Task: estimate the r2SCAN+rVV10 result for La$_3$GaBr$_3$ (No. 221).
Answer: optical dielectric constant (real part, 633 nm) -0.14 and imaginary part of the dielectric function at 633 nm 7.7